Formula	Symmetry	System	Theory	Remark	Result
monoclinic ZrO$_{2}$	-	Mn dopant on a Zr site, charge -2, spin 5/2, about C1 symmetry, nucleus: Zr with 7 O at 1.97 to 2.33 Å, 3.85 Å from the atom with the most spin	HSE06	not checked against measurements	⁹¹Zr nuclear quadrupole coupling constant (NQCC) -21.8 MHz; electric field gradient asymmetry parameter 0.75
Co	No. 194	freestanding 0.79-nm-thick (0001)-oriented thin film, 4 atomic layers, with 9.6 F atoms/nm² adsorbed in an ordered layer on the top face	PBEsol	not checked against measurements	fluorine adsorption energy ΔE$_{ads}$ per adatom (referenced to ½ F$_{2}$, negative if favorable, without zero-point correction) -3.07 eV
C vacancy with added 2 H near the interface of nitrided SiO2 on the polar faces of 4H-SiC	-	3.8 Å into the 4H-SiC from interface 1, the Si face, (0001), of 4H-SiC against nitrided SiO2	HSE06	one site in one model; not checked against measurements	binding energy (positive if bound) relative to 2 separate atoms of interstitial H 4.9 Å into the 4H-SiC (Fermi level at the VBM of 4H-SiC) 1.48 eV; binding energy (positive if bound) relative to 2 separate atoms of interstitial H 4.9 Å into the 4H-SiC (Fermi level at mid-gap of 4H-SiC) 4.59 eV; binding energy (positive if bound) relative to 2 separate atoms of interstitial H 4.9 Å into the 4H-SiC (Fermi level at the CBM of 4H-SiC) 1.55 eV
amorphous SiO2 of ordinary density, built by bond switching	-	one HCl molecule	PBE0-D3(BJ) on r²SCAN+rVV10 geometries	not checked against measurements; the glass is a bond-switching model; in some cells the gas only turns or shifts at the saddle, or the top is approximate, as no saddle converged	median percolation barrier for permeation through 5 glass cells, each measured from the free gas 1.05 eV; median percolation barrier for diffusion through 5 glass cells, each measured from its deepest site 1.40 eV
amorphous Ga-Zn oxide (Ga:Zn = 1:2)	-	Zn atom (bonded to 4 O; 3.88 Å from the defect) at an O vacancy (charge 0; the missing O was bonded to 1 Ga and 2 Zn; nearest metals Ga at 1.5 Å, Zn at 1.5 Å, Zn at 2.1 Å, Ga at 3.2 Å and Zn at 3.4 Å)	r²SCAN	such values missed their lab check; a learned potential made the glass	C_Q (e²qQ/h) of ⁶⁷Zn 20.5 MHz; quadrupolar asymmetry parameter η$_{Q}$ 0.40
gas-phase protolysis TaH2(CH3O)Cp2 + CH3OH → TaH(CH3O)2Cp2 + H2	-	-	ωB97X-D3(BJ)	-	first reactant's reacting Ta–H bond length 1.76 Å; Mayer bond order in reactant 1 of the Ta–H bond involved in the reaction 0.94; Hirshfeld stockholder charge of the first reactant's tantalum atom 0.41 e; H–O bond length (reacting bond, second reactant) 0.96 Å; Mayer bond order of the reacting H-O bond in the second reactant 0.98
initially bare rutile GeO2(110), after adsorbing 5.6 HCl per nm²	-	1.07 nm² cell	r²SCAN+rVV10	sensitive to the slab's thickness	mean net atomic charge (Bader) before modification, surface Ge that gains 1 added Cl neighbours 2.53 e; avg. Bader partial charge, surface Ge carrying 1 added Cl, after modification 2.48 e; initial mean bond distance to back-bonded O neighbours, intact bonds, for surface Ge that takes up 1 added Cl 1.852 Å; mean interatomic distance along intact Ge–O back bonds in the modified surface, for surface Ge binding 1 added Cl 1.905 Å
gas-phase dissociative ionization e⁻ + NiMe2(tmeda) → NiMe2⁺ + tmeda + 2 e⁻	-	tmeda: tetramethylethylenediamine	r²SCAN-D4//ωB97X-D3(BJ)	not checked against measurements	0 K thermochemical threshold energy 9.58 eV
amorphous In-Ga-Zn oxide (In:Ga:Zn = 1:2:1)	-	Ga atom (bonded to 4 O; 3.64 Å from the defect) at an O vacancy (charge +2; the missing O was bonded to 1 In and 2 Ga; nearest metals Ga at 2.1 Å, Ga at 2.3 Å, In at 3.2 Å, In at 3.4 Å and Ga at 3.5 Å)	r²SCAN	such values missed their lab check; a learned potential made the glass; the structure isn't a minimum in HSE06; includes a lasting rearrangement of the glass; the sign means little, as η is near 1	⁷¹Ga NMR quadrupolar coupling parameter C_Q 16.2 MHz; quadrupolar asymmetry parameter η$_{Q}$ 0.92
shorted thin-film capacitor of wurtzite-structured Al$_{0.86}$B$_{0.14}$N(0001) with V-terminated VN(111) as top and bottom electrodes	-	8 cation planes thick, ordered alloy with zigzag chains of the rarer cation, rock-salt VN strained to fit the film, single domain	RPBE on r²SCAN+rVV10 geometries	the same calculation in r2SCAN+rVV10 missed its lab check; an interface reacted; sensitive to spin; includes any change in the interface's bonding	Δφ$_{Bn}$ on switching P from pointing toward the electrode to pointing away from it -0.23 eV
pristine (111) facet of Al	-	ordered monolayer of the thiol C4H10S (R-SH → RS* + ½ H2, R = butyl), 4.84 molecules per nm², 1 per cell	r²SCAN+rVV10 on rev-vdW-DF2 geometries	not checked against measurements	surface work function prior to functionalisation 4.20 eV
amorphous oxide with a metal composition of In:Ga:Zn = 2:3:1	-	O atom (neighbours Ga at 2.01 Å (which has 4 O), Zn at 2.07 Å (4 O), In at 2.18 Å (4 O), In at 2.25 Å (6 O); 1.93 Å from the defect) at an O vacancy with one H 4.2 Å away (charge -1; as H on metal; the missing O was bonded to 2 In and 2 Ga; the metals nearest to the vacant site are In at 1.6 Å, Zn at 1.8 Å, Ga at 1.9 Å, Ga at 3.1 Å and Ga at 3.6 Å)	HSE06 on r²SCAN geometries	such values missed their lab check; a learned potential made the glass; it may ionize in a larger cell; metals trap two of the electrons, and in HSE06 such forms are almost never as stable as charge +1	¹⁷O NMR quadrupolar coupling parameter C_Q 2.54 MHz; quadrupolar asymmetry parameter η$_{Q}$ 0.19